Simulation summary

* orthorhombic Sc2TiAl3 (space group Imma, orthorhombic): r²SCAN heat of formation -0.40 eV atom⁻¹
* monoclinic C10H13Cl3CoN4 (space group Cc, monoclinic): r2SCAN+rVV10 conduction-band effective mass along a 9.3 m0, electron effective mass perpendicular to the ab plane 20 m0, b-axis electron effective mass 22 m0
* C6H3N3O2S (space group P21/c): r2SCAN+rVV10 avg. Bader vol. (C) 9.5 Å^3, avg. Bader vol. (H) 5.6 Å^3, avg. Bader vol. (O) 15.8 Å^3, avg. Bader vol. (N) 12.6 Å^3, avg. Bader vol. (S) 18.3 Å^3
* trigonal RbNaPuBr6 (space group P-31c, trigonal): r2SCAN+U heat of formation -1.75 eV atom⁻¹
* trigonal SrRuSbO6 (space group P312, trigonal): r²SCAN mean combined spin moment of each Ru atom and the polarization it induces 3 μ_B
* hexagonal SrRh4Ga6 (space group P-6m2, hexagonal): r²SCAN volume-normalised absorption cross-section of a small spherical particle in water over 400–700 nm 19 μm²/μm³, volume-normalised absorption cross-section of a small spherical particle in water over 700–1350 nm 3.9 μm²/μm³
* FeF3 (space group P6/mmm): r2SCAN+U largest on-site spin moment (sphere-integrated) 4.09 μ_B [experiment: ordered moment = 4.07 μB (hexagonal tungsten bronze, for Fe, neutron diffraction)]
* Pd2PtGe2 (space group Cmc21): r²SCAN product of resistivity and electron mean free path along the least favourable axis 34.3 ×10⁻¹⁶ Ω m²
* orthorhombic Zr3CN2 (space group Immm, orthorhombic): r²SCAN modulus of rigidity (G) 173 GPa, Young's modulus 423 GPa, Poisson's coefficient ν 0.22, mass density 7.00 g cm⁻³, bulk modulus B 251 GPa, universal anisotropic index 0.08
* Ti3NbFe4 (space group P4/mmm): r²SCAN ε′(633 nm) 2.5, ε2 at 633 nm 20
* tetragonal La2PdAu3Ge4 (space group P-4m2, tetragonal): r²SCAN imaginary part of the interband dielectric function at 3 eV 12, imaginary part of the interband dielectric function at 5 eV 7.7
* monoclinic CsZr2Br9 (space group P2/c, monoclinic): r2SCAN+rVV10 avg. Bader vol. (Cs) 38.7 Å^3, avg. Bader vol. (Zr) 12.8 Å^3, avg. Bader vol. (Br) 37.2 Å^3
* triclinic C10H14CuN4O12 (space group P-1, triclinic): r2SCAN+rVV10 magnetic moment per atom 0.02 Bohr magnetons per atom
* Ca6Au2N (space group P21/c): r²SCAN density of states at the Fermi energy 0.44 per eV per atom
* orthorhombic GdNi2Hg (space group Pmma, orthorhombic): r²SCAN avg. Bader vol. (Gd) 17.5 Å^3, avg. Bader vol. (Ni) 13.3 Å^3, avg. Bader vol. (Hg) 25.7 Å^3
* monoclinic GeNb2O6 (space group Cc, monoclinic): r²SCAN incompressibility 111 GPa
* Ba5Mg4Ag4 (space group I4/m): r²SCAN heat of formation -0.17 eV atom⁻¹
* tetragonal Y2Ni4CuGa3 (space group P-4m2, tetragonal): r²SCAN elastic tensor component C11 146 GPa, elastic tensor component C12 103 GPa, elastic tensor component C13 112 GPa, elastic tensor component C33 164 GPa, elastic tensor component C44 56.2 GPa, elastic tensor component C66 43.2 GPa
* hexagonal La3HfBi5 (space group P6_3/mcm, hexagonal): r2SCAN+rVV10 imaginary part of the interband dielectric function at 0.5 eV 27, imaginary part of the interband dielectric function at 0.75 eV 27, imaginary part of the interband dielectric function at 1 eV 19, imaginary part of the interband dielectric function at 1.25 eV 16, imaginary part of the interband dielectric function at 1.5 eV 20, imaginary part of the interband dielectric function at 2 eV 21
* monoclinic Pd2SbTe2 (space group C2/m, monoclinic): r²SCAN density of states at the Fermi energy 0.48 per eV per atom
* orthorhombic TaCoNiPt (space group Pmmm, orthorhombic): r²SCAN 5d orbital population per Ta atom (occupied states) 4.0, mean energy of the filled tantalum 5d states measured from the Fermi level -4.03 eV, 3d orbital population per Co atom (occupied states) 7.9, mean energy of the filled cobalt 3d states measured from the Fermi level -2.28 eV, 3d orbital population per Ni atom (occupied states) 8.8, mean energy of the filled nickel 3d states measured from the Fermi level -2.56 eV
* triclinic C16H13N3O5S (space group P-1, triclinic): r2SCAN+rVV10 V/N 9.5 Å³ per atom
* C7H7Ag2BrO8S (space group P-1): r2SCAN+rVV10 nearest-neighbour Ag–O distance 2.19 Å
* CaLaPtAu (space group Amm2): r²SCAN incompressibility 71 GPa